Simulation summary

crystal, case, method, remark, result
baddeleyite (ZrO2), "point defect La_Zr, charge +2, spin 3/2, about C1 symmetry, nucleus: Zr with 7 O at 2.03 to 2.33 Å, 5.72 Å from the atom with the most spin", DD-PBE0 on HSE06 geometries, "a lower, rearranged state exists; the isotropic part lacks core polarization", Zr-91 spin-dipolar hyperfine constant A_dip (A∥ = A_iso + 2A_dip) -1.44 MHz
amorphous InGaZnO4 of low density (5.53 g/cm³), "O atom (neighbours Ga at 1.81 Å (which has 4 O), Ga at 1.88 Å (4 O), In at 2.18 Å (4 O); 3.3 Å from the defect) at an O vacancy holding one H (charge 0; as H on metal; the missing O was bonded to 2 In and 1 Zn; nearest metals In at 1.9 Å, In at 2.3 Å, Zn at 2.4 Å, In at 3.2 Å and Zn at 3.3 Å)", LAK on r2SCAN geometries, not checked against measurements; a learned potential made the glass; this form is never the stable one in HSE06, ¹⁷O Fermi contact term -58.2 MHz; smallest-magnitude principal value of the ¹⁷O hyperfine tensor -51.5 MHz; intermediate-magnitude ¹⁷O A-tensor principal component -51.6 MHz; largest-magnitude principal value of the ¹⁷O hyperfine tensor -71.4 MHz
gaseous AsH2(tBu)⁺, "doublet, cation of: (tert-butyl)arsine", ωB97X-D3(BJ), -, ZPE 3.743 eV
H-loss channel forming WH2⁻ in DEA to gaseous WH3, -, ωB97M-V//ωB97X-D3(BJ), not checked against measurements, thermochemical onset at 0 K 2.19 eV
"clean Si(001)-2×1, with its top layer of Ge", "reaction Sb (second layer) + Ge (top layer) → Sb (top layer) + Ge (second layer) (direct exchange between the top two layers; the two bonded atoms swap places directly, with no adatom or vacancy to help), 2.36 nm² cell", r2SCAN+rVV10, not checked against measurements, "reaction barrier 1.13 eV; reverse reaction barrier 1.79 eV; E_a,overall (largest energy increase from any state to a later one) 1.13 eV"
reaction Rh(acac)(CO)2* → Rh(acac)(CO)* + CO* on Rh(111) precovered with 6.4 CH3 per nm², "1.57 nm² cell, acac: acetylacetonate", rev-vdW-DF2, this method missed its lab check on clean surfaces' barriers, activation barrier relative to the adsorbed reactant 0.18 eV; transition-state energy referenced to the vapor-phase reactant -2.34 eV; ΔE_TS relative to the clean surface (gas-phase reference for both) 0.69 eV
CHFCl + Br channel of gas-phase CHFClBr dissociation, -, PBE0-D3(BJ)//ωB97X-D3(BJ), not checked against measurements, BDE at 0 K 2.68 eV
HF adsorbed on the Co (0001) facet, -, detailed balance with unit sticking on RPBE//rev-vdW-DF2, the same calculation in rev-vdW-DF2 missed its lab check on binding energies, log10(k_des/s⁻¹) at 200 °C 13.1; log10(k_des/s⁻¹) at 300 °C 13.1; log10(k_des/s⁻¹) at 400 °C 13.1